TiN/1.9 nm HfO2/0.7 nm SiO2 (O plane: 3 N, contact plane: 1 Al + 3 Ga) by r²SCAN -> V_T 0.322 V, 2D carrier density in the channel 5.55 10¹²/cm², effective work function φ_eff 4.53 eV
TiC on 1.9 nm HfO2 and 0.7 nm SiO2, oxygen plane with 3 N, contact plane with 2 Al and 2 Ga by LDA -> V_T 0.780 V, log₁₀(J_gate) -8.14 A/cm², effective work function φ_eff 4.99 eV, work of separation (WoS) 5.85 J/m2
MoC/1.8 nm HfO2/0.7 nm SiO2 (O plane: 3 N, contact plane: 3 Al + 1 Ga) by PBE -> V_T 0.678 V, log₁₀(J_gate) -6.28 A/cm², effective work function φ_eff 4.88 eV, work of separation (WoS) 5.92 J/m2
WC/HfO2/SiO2 (t_HfO2 = 2.8 nm, t_SiO2 = 0.4 nm, cap plane: 3 Zr) by LDA -> V_T 0.143 V, log₁₀(J_gate) -5.91 A/cm², effective work function φ_eff 4.35 eV, work of separation (WoS) 2.52 J/m2
HKMG stack (ZrN gate, 2.3 nm HfO2, 0.7 nm SiO2 interlayer) with 2 Al at the cap plane, 3 atom(s) missing from the O plane, 4 missing from the contact plane and 2 O present in the second plane by drift-diffusion with the PBEsol barrier (HSE06 oxide band edges) -> V_T 0.333 V, 2D carrier density in the channel 4.99 10¹²/cm²
TaC-gated stack (high-k: 2.4 nm HfO2, IL: 0.7 nm SiO2) with the O plane co-doped with 2 C and 1 N by LDA -> V_T 0.437 V, 2D carrier density in the channel 3.39 10¹²/cm², effective work function φ_eff 4.65 eV, work of separation (WoS) 8.92 J/m2
HfN on 2.1 nm HfO2 and 0.5 nm SiO2, oxygen plane with 3 C by LDA -> V_T 0.292 V, log₁₀(J_gate) -4.03 A/cm², 2D carrier density in the channel 7.01 10¹²/cm², effective work function φ_eff 4.49 eV, work of separation (WoS) 9.59 J/m2
NbN gate on 2.5-nm-thick HfO2 and 0.4-nm-thick SiO2 with a capping plane containing 3 Sc and an oxygen plane containing 2 N by drift-diffusion with the PBEsol/HSE06 barrier -> V_T 0.593 V, 2D carrier density in the channel 1.77 10¹²/cm²